Calculated properties

RPBE gives MeOH adsorbed on TiN(111), with a full layer of O in the places of the next N (coverage 1.08 per nm², intact) (remark: the slab relaxes otherwise than in r2SCAN+rVV10; an idealized termination) a shortest bond from adsorbate O to surface Ti of 2.14 Å.
r²SCAN+rVV10 predicts that EtOH adsorbed on bare C54-TiSi2(001) (non-dissociative adsorption, θ = 0.64 nm⁻²) (remark: the thin slab distorts; the surface is metastable, as it has a lower form) has a shortest bond from adsorbate O to surface Ti of 2.13 Å and a largest change in C-O bond length on adsorption of 0.023 Å.